Simulation summary

crystal & symmetry & case & functional & p-type Seebeck coefficient S (p = 10²¹ cm⁻³, T = 600 K, τ⁻¹ ∝ DOS) [μV/K] \\
\hline
NaCl-type CdS & - & temperature: 600, bands: hse06, doping: 21 & Boltzmann transport with scattering in proportion to the density of states (r2SCAN's bands fitted to HSE06's, with spin-orbit coupling) & 203 \\
CdMg2S4Zn & I-42m & - & Boltzmann transport with scattering in proportion to the density of states (r2SCAN's bands fitted to HSE06's, with spin-orbit coupling) & 108 \\